Simulation summary

Formula  Case  Theory  Remark  Result
hydroxylated m-HfO2(-111) (2.3 terminal OH nm⁻², 2.3 bridging OH nm⁻²)  reaction O-H* + ZrI4 → O-ZrI3* + HI (first ligand exchange), 1.31 nm² cell  HSE06-D3(BJ)//r2SCAN+rVV10  not checked against measurements; includes a rearrangement of the surface; other bonds change too; that state lies past the path's highest saddle  energy change on reactant adsorption (adsorbed minus separated) -3.58 eV
amorphous SiO2 with 4.1 OH per nm²  etch step (*O)3SiF + PF5(g) → (*O)2SiF2 + *OPF4 (PF5 breaking the Si-O back bond), at the Si that starts bonded to F at 1.58, O at 1.60, O at 1.61 and O at 1.63 Å, whose 1.60 Å bond breaks, 1.45 nm² cell  rev-vdW-DF2//r2SCAN+rVV10  r2SCAN+rVV10 missed its lab check on barriers; one patch of a glass that a learned potential made; one site of one small amorphous model; the reference surface relaxed to a lower form; the surface is metastable, as it has a lower form  E(TS) − E(adsorbed reactants) 1.22 eV; energy of the transition state with respect to the infinitely separated reactants 0.85 eV; E_a,rev 0.69 eV; effective barrier (largest energy rise from an earlier to a later state along the pathway) 1.22 eV
w-aluminum nitride  substitutional Li on the Al site paired with substitutional S on the N site, charge +1, spin 1, about Cs symmetry, nucleus: N with 4 Al at 1.87 to 1.90 Å, 2.91 Å from the atom with the most spin, mean of 2 alike  PBEsol on HSE06 geometries  -  ¹⁴N isotropic hyperfine coupling constant 0.49 MHz; ¹⁴N anisotropic hyperfine constant b (A∥ = a + 2b) 0.99 MHz; quadrupolar coupling constant C_Q for nitrogen-14 -0.01 MHz; Voronoi atomic spin population ρ 0.036 electrons
Si(100)-(2×1), with one H on each dimer atom  reaction Si-H* + Al(NMe2)3 → Si-Al(NMe2)2* + HNMe2 (ligand exchange on a hydrogen-ended surface), 1.18 nm² cell  RPBE//r2SCAN+rVV10  not checked against measurements  E(TS) − E(adsorbed reactants) 0.77 eV; barrier height measured from the separated reactants 1.27 eV; back-reaction barrier from the surface-bound products 1.27 eV; effective activation barrier E_eff (maximum height of any state above any preceding state, desorption included) 1.27 eV
elementary step RuOF4* → RuF4* + O* on Zn-covered Ru(0001) with 15.7 preadsorbed Zn atoms per nm²  1.02 nm² cell  rev-vdW-DF2  this method missed its lab check on clean surfaces' barriers; an adsorbed state may be short-lived; the barrier may be far too high, as the path may not begin at the reactant's lowest pose  activation energy from the adsorbed reactant 0.44 eV